crystal, symmetry, case, functional, result
RuNb₃S₆(0001) slab, P6₃22, a half-occupied layer of Ru termination above 3 S, r²SCAN, surface energy γ 0.9 J/m2
Zr₂Pt₂GaBi(101) slab, I-42d, "Pt termination above ZrBi, from the bulk band edges", r²SCAN, electron affinity χ 3.3 eV
Th₇Ir₃(10-10) slab, P6₃mc, Th termination above 2 Th, r²SCAN, isotropic surface stress f (tensile positive) 1.2 N/m
monoclinic HfO₂, P2₁/c, "interstitial Mn (Mnᵢ) diffusion, +3 charge state, unpaired electrons: 4", r²SCAN, migration barrier within the (1 0 0) plane 2.93 eV; three-dimensional diffusion barrier (upper limit) 3.03 eV
Co₂C(101) slab, Pnnm, Co termination above C, r²SCAN, magnetization integrated within the sphere around each topmost Co atom 1.51 Bohr magnetons
SmZn₂Al₂(001) slab, I4/mmm, a half-occupied layer of Sm termination above Zn, r²SCAN, surface energy γ 1.7 J/m2
AgMgF3, R-3c, "(10-14) surface, ending in F over AgMgF", r²SCAN, surface energy γ 0.7 J/m2
Sb₂S₃, C2/m, -, r²SCAN+rVV10, Sb–S nearest-neighbor distance 2.45 Å